Q: What does rev-vdW-DF2 give for the BHOC(CH3)(CHC(CH3)(O)) adsorbate on Pt(111) (remark: this method missed its lab check)?
A: The formation energy referenced to gas-phase BH3, H2O, CH4 and H2 is 1.98 eV.

Task: estimate the HISS + one-dimensional multiphonon theory with HSE06 coupling result for a substitutional Cu impurity at the Ti site (Cu_Ti) in rutile (TiO2) (M_tot = 5 μ_B at q = +2, M_tot = 4 μ_B at q = +1, metastable state at q = +1) (remark: the same atoms are lower as another defect; depends on the cell's size; the host also self-traps holes; from an extrapolated curve; such values missed their lab check badly, and real capture can be far faster).
Answer: σ_p (direct multiphonon, 300 K, q = +1) 6.2e-15 cm²

Q: What does r2SCAN on r2SCAN+rVV10 geometries give for an Al atom (in AlBr; bonded to Br, and to 3 O of the surface) of the adsorbed product of the step O-H* + O-AlBr2* → (O)2AlBr* + HBr (earlier: AlBr3 monomer binds at O-H and loses Br as HBr) on amorphous SiO2 with 4.1 OH per nm² (coverage 0.69 per nm²) (remark: one small patch, and a learned potential made the glass; the surface is metastable, as it has a lower form; the product may have lower forms)?
A: The net Bader charge of the aluminum atom in the ground state is 2.45 e, the QTAIM charge of Al in the presence of the core hole, including the hole's charge is 2.75 e and the Bader electrons gained by the adsorbate upon core-hole creation (overestimates the charge transfer) is 0.39.

Task: estimate the DFT-PBEsol result for polar orthorhombic (Pca21) HfO2 with La on 6.25% of the cation sites and compensating vacancies on 1.56% of the O sites ((111) layer under equibiaxial strain of -3%, one Hf30La2O63 special quasi-random cell, domain-wall-free switching through Pbcm with oxygen displaced across the cation layers) (remark: the same calculation in r2SCAN+rVV10 missed its lab check; real films switch at far lower fields).
Answer: E_c (intrinsic, max. path slope, forward) 14.3 MV/cm and intrinsic coercive field from the maximum slope of the switching path, backward 16.1 MV/cm

Q: What does rev-vdW-DF2 give for atomically adsorbed hydrogen on Cl-covered TaSi2(10-12) (Si-terminated, initial Cl coverage 9.2 per nm²) (simulation cell of 1.53 nm² in the surface plane) (remark: the surface itself rearranges; the layer has a lower arrangement that the search missed; may include a further rebuilding of the surface; the layer is metastable)?
A: The nearest-neighbour H_ads–Si_surf distance is 1.61 Å and the nearest-neighbour H_ads–Ta_surf distance is 1.87 Å.

Q: What does hybrid DFT (HSE06) give for the Al–F complex (Al_Si–F_O) in ZrSiO4 (I41/amd, no. 141) (charge -1, spin 1/2, about Cs symmetry, nucleus: O with 1 Si at 1.61 Å and 2 Zr at 2.16 to 2.19 Å, 2.16 Å from the atom with the most spin)?
A: The ¹⁷O Fermi contact term is 6.76 MHz, the A_dip(¹⁷O) (A∥ = A_iso + 2A_dip) is -2.20 MHz, the Voronoi spin population of the atom is 0.045 electrons, the s contribution to the site's PAW-sphere spin magnetisation is -0.001 electrons and the net p-electron spin within the atom's projector augmented-wave sphere is 0.003 electrons.

Q: What does r2SCAN+rVV10//rev-vdW-DF2 give for a HBr surface species on tetragonal MoSi2(110) with Mo and Si in the outermost layer (remark: the same calculation in rev-vdW-DF2 missed its lab check)?
A: The adsorption energy ΔE_ads (exothermic negative) is -0.63 eV.

Q: What does r2SCAN+rVV10 give for the Mo(110)/w-Al0.67Sc0.33N(0001)/Mo(110) capacitor in short circuit (8 cation planes thick, ordered alloy with zigzag chains of the rarer cation, bcc Mo strained to fit the film, single domain, with Si in place of all the outermost cations at its top interface, polarized away from the top interface, at the interface that the polarization points toward) (remark: not checked against measurements; an interface reacted)?
A: The interfacial N–Mo contact density (N in the film, Mo in the electrode) is 1.2 per nm², the minimum N(film)–Mo(electrode) interatomic distance d_min is 2.63 Å, the avg. contact length, film N to electrode Mo is 2.63 Å, the interfacial Al–Mo contact density (Al in the film, Mo in the electrode) is 19.3 per nm², the minimum Al(film)–Mo(electrode) interatomic distance d_min is 2.75 Å and the avg. contact length, film Al to electrode Mo is 3.01 Å.

Q: What does r2SCAN+rVV10 give for a wurtzite ZnO (0001) slab model (space group P63mc, 6 cation layers, no substrate) ((2×2) surface cell, OH⁻ on the positive face and H⁺ on the negative face, 4 of each added per 36 Å²) (remark: not checked against measurements; without spin, though a triplet is lower in r2SCAN+rVV10)?
A: The average bond length in cation layer 1 from the positive polar surface is 2.113 Å, the average bond length in cation layer 2 from the positive polar surface is 1.964 Å, the average bond length in cation layer 3 from the positive polar surface is 1.970 Å, the average bond length in cation layer 4 from the positive polar surface is 1.971 Å, the average bond length in cation layer 5 from the positive polar surface is 1.972 Å and the average bond length in cation layer 6 from the positive polar surface is 2.013 Å.

Task: estimate the DD-PBE0 on HSE06 geometries result for the Al–Si complex (Al_Hf–Si_Hf) in HfZrO4 (Pc, no. 7) (polar orthorhombic phase, Hf and Zr in alternate (001) planes, charge 0, spin 1/2, about C1 symmetry, nucleus: O with 1 Al at 1.83 Å and 1 Zr at 2.15 Å, with the most spin) (remark: a lower, rearranged state exists).
Answer: ¹⁷O Fermi contact term -43.1 MHz, A_dip(¹⁷O) (A∥ = A_iso + 2A_dip) -107 MHz, ¹⁷O quadrupole coupling constant -11.2 MHz and Voronoi spin population of the atom 0.679 electrons

Q: What does DFT (r2SCAN) give for titanium diffusion along the Σ5 (210)[001] symmetric tilt grain boundary in fcc iridium (remark: this method missed its lab check)?
A: The vacancy-mediated migration barrier of substitutional Ti on Ir sites along [001], as an Ti–vacancy pair is 1.69 eV, the vacancy-mediated migration barrier of substitutional Ti on Ir sites along [1-20], as an Ti–vacancy pair is 1.88 eV, the E_m of the Ti interstitial/interstitialcy along [001] is 1.53 eV and the E_m of the Ti interstitial/interstitialcy along [1-20] is 1.89 eV.

Q: What does PBE0-D3(BJ) on r2SCAN+rVV10 geometries give for the reaction Si-H + HBr → Si-Br + H2 of one molecule with one Si-H bond in Si-rich hydrogenated amorphous silicon nitride (a-SiN:H, 13 at.% H, Si52N56H16 supercell) (at one 1.5 Å bond picked for a low transition state and for a low product, with the attacked Si bonded to 1 H, 2 N and 1 Si, and the leaving H to 1 Si) (remark: the same calculation in r2SCAN+rVV10 missed its lab check on reaction energies; the glass is a bond-switching model)?
A: The E(reacted glass) + E(gas-phase by-product) − E(pristine glass) − E(gas-phase reactant) is -1.40 eV.

Task: estimate the DFT (r2SCAN) result for an N vacancy with added H near the interface of Al2O3 on Al0.25Ga0.75N(0001) (1.5 Å into the Al0.25Ga0.75N from interface 1, the Ga face, (0001), of Al0.25Ga0.75N against Al2O3) (remark: one site in one model; the defect moves or rebonds away from this site; not checked against measurements).
Answer: binding energy E_b referenced to an isolated H atom, positive for a bound state, with the defect charge unchanged at +1 0.57 eV

Task: estimate the ωB97M-V/SMD//B3LYP-D4 result for the aqueous cleavage of the Hf-O bond of Hf(OH)3-OHf(OH)3 (a cluster model of HfO2) by F⁻ (2 further explicit waters, etchant at 1 mol/L, a path on which the metal first binds the new group) (remark: this method missed its lab check; the metal has fewer neighbors than in many solids, so may react far more easily than its film; the metal may hold too few waters; ωB97M-V's barriers on metals are below measured ones; forms with a further bridge, which can be much lower, were left out).
Answer: ΔG‡(25 °C, largest rise from reactants or any earlier minimum) 56.3 kJ/mol and log10 of the Eyring rate constant per bond (s⁻¹) at 25 °C and 1 M etchant 2.9

Task: estimate the DFT (r2SCAN) result for a substitutional Cd impurity at the Al site (Cd_Al) in Ti2AlN (P63/mmc, no. 194) (remark: not checked against measurements).
Answer: solution energy of Cd relative to bulk Cd and bulk Al 1.01 eV

Task: estimate the r2SCAN ΔSCF result for an O atom (bonded to 3 Hf at 1.98 to 2.45 Å; 2.7 Å from the defect's centre; 2.6 Å into the amorphous HfO2 from the electrode's outer plane) at a Ti vacancy (in the electrode's outer plane against the amorphous HfO2) in a stack of a-HfO2/a-SiO2 between TiN(001) electrodes with 1.7 extra O atoms per nm² (remark: atoms' shifts narrowly missed their lab check; one small model of the interface; the stack has a lower, rebuilt form).
Answer: O 1s binding energy shift with respect to the same atom without the defect -0.06 eV

Task: estimate the detailed balance with unit sticking on RPBE//rev-vdW-DF2 result for CHCNH2 on Al/Cu-terminated η2-CuAl(001) (axis setting b < c < a) (remark: the same calculation in rev-vdW-DF2 missed its lab check on binding energies).
Answer: log10(k_des/s⁻¹) at 200 °C -1.9, log10(k_des/s⁻¹) at 300 °C 1.6 and log10(k_des/s⁻¹) at 400 °C 4.0

Q: What does r2SCAN with a full core hole give for an O atom (neighbours Ga at 1.83 Å (which has 4 O), Zn at 1.90 Å (3 O), In at 2.08 Å (6 O); 2.93 Å from the defect) at an O vacancy (charge 0; the missing O was bonded to 2 Ga and 2 Zn; nearest metals Ga at 1.5 Å, Ga at 1.6 Å, Zn at 2.5 Å, Zn at 3.3 Å and Zn at 3.6 Å) in low-density a-InGaZnO4 (ρ = 5.24 g/cm³) (remark: such values missed their lab check; a learned potential made the glass)?
A: The O K-edge XAS onset shift vs. the same atom in the defect-free structure is -0.44 eV and the ΔE_centroid (O K-edge XAS, relative to the same atom without the defect) is -0.01 eV.

Task: estimate the DFT (r2SCAN) result for a Ga atom (bonded to 5 O; 3.24 Å from the defect) at interstitial H (charge +1; as a hydroxyl; nearest metals Ga at 2.4 Å, Ga at 2.6 Å, Ga at 2.6 Å, In at 2.6 Å and In at 2.9 Å) in amorphous phase of In-Ga-Zn-O with 3:2:1 cation stoichiometry (remark: such values missed their lab check; a learned potential made the glass).
Answer: ⁷¹Ga quadrupolar coupling constant C_Q -25.7 MHz and quadrupolar asymmetry parameter η_Q 0.59

Task: estimate the LAK on r2SCAN geometries result for a Ga atom (bonded to 4 O; 2.65 Å from the defect) at an O vacancy with one H 2.2 Å away (charge -1; as H on metal; the missing O was bonded to 2 Ga and 1 Zn; the metals nearest to the vacant site are Ga at 1.2 Å, Zn at 1.9 Å, Ga at 2.4 Å, Ga at 2.7 Å and Zn at 3.1 Å) in amorphous ternary oxide containing gallium and zinc in a mole ratio of 2 to 1 (remark: such values missed their lab check; a learned potential made the glass; metals trap two of the electrons).
Answer: ⁷¹Ga quadrupolar coupling constant C_Q 19.0 MHz

Task: estimate the HSE06 + transition-state theory with a kT/h prefactor result for a C dangling bond (backed by three Si) near the interface of SiO2 on the polar faces of 4H-SiC (model 3) (0.7 Å into the 4H-SiC from interface 2, the C face, (000-1), of 4H-SiC against SiO2, total charge +1, reaction: C-H → bare C + H in a nearby bond) (remark: one path at one site in one model; the bonds that change differ from those named; this method missed its lab check).
Answer: log₁₀ of the forward reaction rate (s⁻¹) including zero-point energy at 125 °C -25.4 and log₁₀ of the forward reaction rate (s⁻¹) including zero-point energy at 400 °C -9.5

Task: estimate the r2SCAN on HSE06 geometries result for the Ti–H complex (Ti_Al–H_i) in AlN (charge +1, spin 1/2, about Cs symmetry, nucleus: Ti with 4 N at 1.94 to 2.14 Å, part of the defect and with the most spin) (remark: this charge is never the stable one).
Answer: Voronoi spin population of the atom 0.866 electrons

Task: estimate the rev-vdW-DF2 result for a chemisorbed I atom on cyclopentadienyl-modified Rh(111) (1.9 ligands/nm²) (simulation cell of 1.57 nm² in the surface plane).
Answer: nearest-neighbour I_ads–Rh_surf distance 2.70 Å

Task: estimate the DFT (r2SCAN) result for an O atom (bonded to 1 Ga and 2 Zn; to 1 Ga and 3 Zn without the defect; 3.93 Å from the defect) at interstitial H (charge -1; as a hydroxyl; nearest metals Ga at 2.4 Å, Ga at 2.5 Å, Zn at 2.8 Å, Ga at 2.8 Å and Zn at 3.3 Å) in amorphous ternary oxide containing gallium and zinc in a mole ratio of 1 to 2 (remark: such values missed their lab check; a learned potential made the glass; it may ionize in a larger cell; metals trap two of the electrons, and in HSE06 such forms are almost never as stable as charge +1; includes a lasting rearrangement of the glass).
Answer: C_Q(¹⁷O) 4.53 MHz and quadrupolar asymmetry parameter η_Q 0.31

Task: estimate the hybrid DFT (HSE06) result for a substitutional Ti impurity at the Zr site (Ti_Zr) in m-ZrO2 (N↑ − N↓ equivalent to 0 μB at q = 0 and 1 μB at q = -1) (remark: the host also self-traps holes; such barriers missed their lab check, and real ones can be far lower).
Answer: classical hole-capture energy barrier from the crossing of the configuration-coordinate curves, initial charge -1 2.38 eV and ΔE_b for h⁺ capture (Marcus), initial charge state -1 1.74 eV

Task: estimate the DFT (r2SCAN) result for an H atom (of a hydroxyl; nearest O at 1.008 and 1.64 Å; its O has In at 2.10 Å (which has 5 O), In at 2.20 Å (6 O)) at interstitial H (charge +1; as a hydroxyl; nearest metals Zn at 2.5 Å, In at 2.6 Å, In at 2.7 Å, Zn at 2.9 Å and In at 3.1 Å) in amorphous phase of In-Ga-Zn-O with 2:1:2 cation stoichiometry (remark: such values missed their lab check, which had only other elements; a learned potential made the glass).
Answer: ²H C_Q 0.176 MHz and quadrupolar asymmetry parameter η_Q 0.11

Task: estimate the r2SCAN+rVV10 result for one Zr atom on a free-standing InSe monolayer missing one Se atom from its upper face (adsorption from the upper side, relaxed) (remark: this method missed its lab check).
Answer: height above the mid-plane of the sheet 3.21 Å

Q: What does PBEsol ΔSCF on r2SCAN+rVV10 geometries give for a surface Al atom (bonded to 5 O; 1.5 Å below the adsorbate-free surface's top heavy atom) beside the adsorbed product of the step BCl3 → BCl2* + Cl* on Al2O3(0001) (α phase, clean surface) (at a coverage of 0.73/nm²) (remark: its lab check passed, but had no case like this; its calibration, in a metal, may not carry over; the product may have lower forms)?
A: The Al 2p3/2 core-level binding energy (CLBE, from the surface's pre-adsorption vacuum level, aligned to one measured peak) is 78.62 eV.

Q: What does TASK give for the oxygen vacancy near the interface between Al2O3 and In-terminated InAs(001) (3.2 Å into the amorphous Al2O3 from interface 2, the lower cation-terminated (001) face of InAs against Al2O3, at a site bonded to 3 Al) (remark: one site in one model; includes a wider rearrangement of the stack; a nearby site is lower; a lower state of another sort isn't counted; a lower structure may be missing; the same calculation in HSE06 missed its lab check)?
A: The spacing of the (q/q−1) and (q+1/q) charge transition levels, U_eff = ε(q/q−1) − ε(q+1/q), at q = +1 is -3.01 eV.

Task: estimate the hybrid DFT (HSE06) result for oxygen vacancy (V_O) in the vicinity of the SiO2/Si(110) interface (a-SiO2 side, 2.6 Å from interface 2, site with 2 Si nearest neighbors) (remark: one site in one model; the carrier is trapped on other atoms nearby; its rebonding leaves an atom further out short of a bond; this method missed its lab check).
Answer: a_iso (29Si, atom with the most spin, q = +1) -275.7 MHz

Task: estimate the hybrid DFT (HSE06) result for a substitutional Cr impurity at the Si site (Cr_Si) in zinc-blende SiGe (F-43m, no. 216) (an ordered alloy, charge 0, spin 1, about Td symmetry, nucleus: Cr with 4 Ge at 2.48 Å, part of the defect and with the most spin) (remark: may be spin-contaminated).
Answer: Voronoi spin population of the atom 3.565 electrons, s contribution to the site's PAW-sphere spin magnetisation 0.045 electrons, net p-electron spin within the atom's projector augmented-wave sphere -0.037 electrons and integrated d spin density inside the atomic PAW sphere 3.395 electrons

Task: estimate the r2SCAN on HSE06 geometries result for As on N's site next to Li on Ga's site in wurtzite GaN (P63mc) (charge +1, spin 1/2, about C1 symmetry, nucleus: Ga with 4 N at 1.90 to 1.97 Å, 3.22 Å from the atom with the most spin) (remark: a lower, rearranged state exists; the isotropic part lacks core polarization; in a test radical the isotropic part was over 25% off the all-electron value).
Answer: ⁶⁹Ga isotropic hyperfine coupling -25.4 MHz and axial hyperfine coupling constant b of ⁶⁹Ga (with A∥ = a + 2b) -0.71 MHz